{"compound": "hexagonal FLuSe", "space_group": "P6_3/mmc", "method": "r2SCAN", "volume [Å3/atom]": 17}
{"compound": "rhombohedral MoS6TiV2", "space_group": "R3", "method": "PBEsol+DMFT", "maximum long-time d-shell magnetic moment in the paramagnetic phase [Bohr magnetons]": 1.938, "largest instantaneous d-shell moment m_inst [Bohr magnetons]": 2.445}